{"formula": "Rb3PtO4", "sg": "I4/mmm", "case": "neutral Rb-site vacancy (4-fold site), 32-atom cell", "xc": "HSE06 hybrid DFT", "D(E) averaged from about 0.4 eV below to about 0.4 eV above EF [states/eV per atom]": 0.643}
{"formula": "W3SnS4Se4", "sg": "Pm", "case": "As atom occupying a S lattice site (site 1 of 4), 1 in 8", "xc": "r2SCAN+D3(BJ)", "D(E) averaged from about 0.4 eV below to about 0.4 eV above EF [states/eV per atom]": 0.332}
{"formula": "Ti4CoIr3Ge4", "sg": "Pm", "xc": "HSE06 hybrid DFT", "D(E) averaged from about 0.4 eV below to about 0.4 eV above EF [states/eV per atom]": 0.351, "mixing energy relative to TiIrGe and TiCoGe in the Pnma structure [meV atom⁻¹]": -3.175}
{"formula": "Pd3S4", "sg": "Fd-3m", "xc": "optB88-vdW", "D(E) averaged from about 0.4 eV below to about 0.4 eV above EF [states/eV per atom]": 0.457}
{"formula": "ScTi2InC", "sg": "P4/mmm", "case": "neutral native C interstitial, 30-atom cell", "xc": "DFT (PBEsol)", "D(E) averaged from about 0.4 eV below to about 0.4 eV above EF [states/eV per atom]": 0.584}
{"formula": "NiCo2Te4", "sg": "I41/amd", "xc": "DFT-LDA", "D(E) averaged from about 0.4 eV below to about 0.4 eV above EF [states/eV per atom]": 0.484}
{"formula": "BaAuGe", "sg": "P63/mmc", "case": "Rb atom occupying a Ba lattice site, 25% Rb", "xc": "DFT-LDA", "D(E) averaged from about 0.4 eV below to about 0.4 eV above EF [states/eV per atom]": 0.722}
{"formula": "PbO2", "sg": "Pnma", "xc": "MS0", "D(E) averaged from about 0.4 eV below to about 0.4 eV above EF [states/eV per atom]": 0.625}
{"formula": "LaPd2Ga", "sg": "R-3m", "case": "In atom occupying a Ga lattice site, 1 in 8", "xc": "r2SCAN+SOC", "D(E) averaged from about 0.4 eV below to about 0.4 eV above EF [states/eV per atom]": 0.527}
{"formula": "Ca5Ag2Al", "sg": "Fmmm", "case": "Si atom occupying an Al lattice site, 1 in 4", "xc": "DFT (PBEsol)", "D(E) averaged from about 0.4 eV below to about 0.4 eV above EF [states/eV per atom]": 0.695}
{"formula": "La2AuCu2", "sg": "P4/mbm", "xc": "WC", "D(E) averaged from about 0.4 eV below to about 0.4 eV above EF [states/eV per atom]": 0.768}
{"formula": "Sr2In", "sg": "P31m", "xc": "HSE06 hybrid DFT", "D(E) averaged from about 0.4 eV below to about 0.4 eV above EF [states/eV per atom]": 0.713}
{"formula": "D022 tantalum trialuminide", "case": "Re atom occupying a Ta lattice site, 1 in 9", "xc": "r2SCAN+SOC", "D(E) averaged from about 0.4 eV below to about 0.4 eV above EF [states/eV per atom]": 0.228}
{"formula": "ZrAuAl2", "sg": "P4/mmm", "case": "Pt substituting for Au, 1 in 8", "xc": "HSE06 hybrid DFT", "D(E) averaged from about 0.4 eV below to about 0.4 eV above EF [states/eV per atom]": 0.331}
{"formula": "Ge7Si5C4", "sg": "P1", "xc": "DFT (PBEsol)", "D(E) averaged from about 0.4 eV below to about 0.4 eV above EF [states/eV per atom]": 0.188}
{"formula": "TiMoVO6", "sg": "P42nm", "xc": "DFT-LDA", "D(E) averaged from about 0.4 eV below to about 0.4 eV above EF [states/eV per atom]": 0.429}